First-principles data

Calculations on a neutral S vacancy defect (next to 1 Sn and 2 Ti) in HfTiSnS₆ (Cm, monoclinic) (27-atom cell, μ_i = μ_i(pure element)) with r2SCAN+rVV10+SOC yield a formation energy of 2.02 eV.
With r²SCAN, we obtain for neutral antisite Zn on the Au sublattice (8-fold site) in SrAu₄Zn₆ (P6̄m2, hexagonal) (33-atom cell, μ_i = μ_i(pure element)) a formation energy of 0.66 eV.
Calculations on a neutral Rb vacancy defect (12-fold site) in Rb₅NaO₂Te (P4/mmm, tetragonal) (36-atom cell, μ_i = μ_i(pure element)) with r²SCAN yield a formation energy of 2.20 eV.
Calculations on neutral antisite Sc on the Pd sublattice (next to 8 Pd and 4 Sc) in LaScPd₆ (P4/mmm, tetragonal) (32-atom cell, μ_i = μ_i(pure element)) with r2SCAN+SOC (remark: doubtful) yield a formation energy of -0.77 eV.
Calculations on a neutral Pd vacancy defect (site 4 of 4) in Pd₉CuIn₂ (P4/mmm, tetragonal) (24-atom cell, μ_i = μ_i(pure element)) with PET-OMat-S (machine-learned potential) yield a formation energy of 1.07 eV.
With HSE, we obtain for the neutral O interstitial in Ag₁₂CuIn₃ (P4/mmm, tetragonal) (32-atom cell, μ_i = μ_i(pure element)) (remark: doubtful: it includes the strain energy of another functional's geometry) a formation energy of 0.09 eV.
Calculations on a neutral Ta vacancy defect (site 1 of 2) in LuScTa₂O₈ (P2, monoclinic) (24-atom cell, μ_i = μ_i(pure element)) with MACE-MPA-0+D3(BJ) (machine-learned potential) yield a formation energy of 15.82 eV.
Calculations on a neutral S vacancy defect in arsenic(II) sulfide (AsS) (C2/m, monoclinic) (supercell size: 36 atoms, chemical potential limit: As-rich) with PET-MAD-S 1.6 (machine-learned potential) (remark: doubtful: it includes the strain energy of another functional's geometry) yield a formation energy of 1.43 eV.
With rVV10, we obtain for a neutral Te vacancy defect (site 1 of 2) in Sb₃Te₂S (P3̄m1, trigonal) (48-atom cell, μ_i = μ_i(pure element)) (remark: doubtful) a formation energy of 1.52 eV.
Calculations on a neutral Ca vacancy defect (next to 2 Ag and 6 Ga) in Ca₆AgGa₅ (Cmmm, orthorhombic) (36-atom cell, μ_i = μ_i(pure element)) with r2SCAN+rVV10 (remark: doubtful) yield a formation energy of 2.03 eV.
Calculations on a neutral Te vacancy (site 2 of 2) in Pb5HgTe6 (C2/m) (36-atom cell, from the pure elements) with optB86b-vdW (remark: doubtful: it includes the strain energy of another functional's geometry) yield a formation energy of 1.48 eV.
Calculations on a neutral Pd vacancy (13-fold site) in MgPd5Zn2 (I4/mmm) (32-atom cell, from the pure elements) with HSE (remark: doubtful: it includes the strain energy of another functional's geometry) yield a formation energy of 1.69 eV.